{"formula": "near-interface V_O for SiO2 on the polar c-plane faces of 4H-SiC", "case": "3.1 Å into the amorphous SiO2 from interface 1, the Si face, (0001), of 4H-SiC against SiO2, total charge 0, reaction: Si-Si + a free H atom → Si• + H-Si, or a bridge of H", "xc": "HISS", "remark": "one path at one site in one model; the reactants have a lower arrangement; not checked against measurements", "E_a,fwd [eV]": 1.16, "energy difference between final and initial states, E_f − E_i [eV]": -1.22}
{"formula": "dangling bond on a Ge atom bound to three Si atoms in the vicinity of the unstrained Si0.75Ge0.25(001)–SiO2 interface", "case": "0.5 Å into the Si0.75Ge0.25 from interface 2, total charge 0, reaction: Ge• + HF → Ge-F + H", "xc": "HISS", "remark": "one path at one site in one model; the released atom ends up bonded, not free; not checked against measurements", "E_a,fwd [eV]": 1.46}
{"formula": "regular Hf–O bond near the interface between amorphous SiO2 and amorphous HfO2 on top of it", "case": "0.9 Å into the amorphous HfO2 from interface 2, total charge 0, reaction: Hf-O + H2 → Hf-H + H-O", "xc": "RPBE", "remark": "one path at one site in one model; the bonds that change differ from those named; not checked against measurements", "E_a,fwd [eV]": 1.25, "reverse barrier [eV]": 0.70, "energy difference between final and initial states, E_f − E_i [eV]": 0.55}
{"formula": "O vacancy near the interface of SiO2 deposited on the polar faces of GaN", "case": "6.1 Å into the amorphous SiO2 from interface 1, the Ga face, (0001), of GaN against SiO2, total charge 0, reaction: Si-Si + a free H atom → Si• + H-Si, or a bridge of H", "xc": "HISS", "remark": "one path at one site in one model; the start is hardly a minimum; not checked against measurements", "E_a,fwd [eV]": 0.02, "energy difference between final and initial states, E_f − E_i [eV]": -2.23}
{"formula": "regular Si-Si bond near the SiO2/relaxed Si0.5Ge0.5(001) interface", "case": "0.7 Å into the Si0.5Ge0.5 from interface 2, total charge 0, reaction: Si-Si + H2 → Si-H + H-Si", "xc": "r2SCAN+rVV10", "remark": "one path at one site in one model; not checked against measurements", "E_a,fwd [eV]": 1.98, "reverse barrier [eV]": 1.07, "energy difference between final and initial states, E_f − E_i [eV]": 0.91}